formula  space group  system  functional  result
Sm₂CaSe₄  I4̄2d  -  HSEsol  density 6.54 g/cm³; formation energy with respect to competing phases 13 meV per atom
UBiBaKO₇  P2₁/m  (3 2 1̄) facet  r2SCAN meta-GGA  surface energy σ 0.64 J/m²
SnInCd₂Ba  P4/nmm  -  r2SCAN meta-GGA  volume per atom 29.3 Å³/atom
Ir₃La₅  P4/ncc  -  r2SCAN meta-GGA  incompressibility 62 GPa
MgBiY₄Se₄  I4/m  (3 1 0) facet  r2SCAN+rVV10  vacuum work function 2.82 eV
ReTeS  F4̄3m  temperature: 300  derived from AMSET without the carriers' screening of phonons (r2SCAN's bands fitted to HSE06's, with spin-orbit coupling), and from the phonons' Boltzmann equation (r2SCAN+rVV10)  p-type zT_max at 600 K with κ_lat extrapolated from 300 K 0.59
Au₆Sc₅LuSb₈  I4̄  temperature: 600, bands: hse06, carriers: holes, doping: 19  strained cells' stresses (r2SCAN+rVV10)  longitudinal (P-wave) modulus fed into AMSET 147 GPa
Sn₃Ba₅  I4/mcm  (1 0 2) facet  r2SCAN meta-GGA  surface energy σ 0.50 J/m²